Calculated properties

crystal & case & method & remark & result \\
\hline
F/Si(100)-(2×1) (1 ML, one F per dimer atom) & surface Si atom (bonded to 4 Si; 2.7 Å below the surface's top heavy atom; one of 8 alike) & r²SCAN ΔSCF on r²SCAN+rVV10 geometries & - & binding energy E$_{b}$ of the silicon 2p3/2 level with respect to the vacuum level on a scale anchored to one measured peak 105.44 eV; XPS chemical shift of Si 2p3/2 from the substrate component -0.11 eV; Si 2p3/2 initial-state shift vs. the substrate line -0.21 eV; relaxation contribution to the Si 2p3/2 chemical shift with respect to the substrate peak 0.10 eV \\
bare Pnma-NiSi(010) (shortest cell edge along b) & surface Si atom (bonded to 4 Ni, and to O of the adsorbate; 0.1 Å above the adsorbate-free surface's top heavy atom) beside intact adsorbed W(CO)6, adsorbed at a surface density of 0.89 × 10¹⁴ per cm² & RPBE ΔSCF on r²SCAN+rVV10 geometries & its lab check passed, but had no case like this; the thin slab distorts; the surface is metastable, as it has a lower form; a bond of the surface opens & Si 2p3/2 BE (vs. E$_{F}$, one-point calibration to experiment) 99.80 eV; XPS chemical shift of Si 2p3/2 from the substrate component 0.12 eV \\
dried a-SiO$_{2}$ with strained, exposed Si atoms and 1.4 free OH groups per nm² & surface Si atom (bonded to 3 O, and to Cl of the adsorbate; 1.5 Å below the adsorbate-free surface's top heavy atom) beside reacted SiCl4 (split into Cl3Si (on O) and Cl (on Si)), adsorbed at a surface density of 0.69 × 10¹⁴ per cm² & r²SCAN ΔSCF on r²SCAN+rVV10 geometries & its lab check passed, but had no case like this; one small patch, and a learned potential made the glass; the surface is metastable, as it has a lower form; other products may be lower & Si 2p3/2 XPS peak position on a binding-energy scale zeroed at the adsorbate-free surface's vacuum level and calibrated with one measured line 109.13 eV; XPS chemical shift of Si 2p3/2 from the substrate component 0.32 eV; Si 2p3/2 initial-state shift vs. the substrate line 0.42 eV; relaxation contribution to the Si 2p3/2 chemical shift with respect to the substrate peak -0.10 eV \\
bare β-Si3N4(0001) & surface Si atom (bonded to 3 N, and to O of the adsorbate; 0.2 Å below the adsorbate-free surface's top heavy atom) beside reacted H2O (split into OH (on Si) and H (on N)), coverage 0.67 per nm² & PBEsol ΔSCF on r²SCAN+rVV10 geometries & its lab check passed, but had no case like this; the surface is metastable, as it has a lower form; other products may be lower & Si 2p3/2 XPS peak position on a binding-energy scale zeroed at the adsorbate-free surface's vacuum level and calibrated with one measured line 107.11 eV; XPS chemical shift of Si 2p3/2 from the substrate component 0.39 eV \\